With r2SCAN meta-GGA, we obtain for Cl on a Si site at the Σ5 (310)[001] symmetric tilt grain boundary of CaF2-type NiSi2 (substitutional at the most open Si site, one solute per 0.92 nm²) (remark: not checked against measurements) an E_seg relative to a substitutional site in bulk NiSi2 (negative if bound) of -1.34 eV.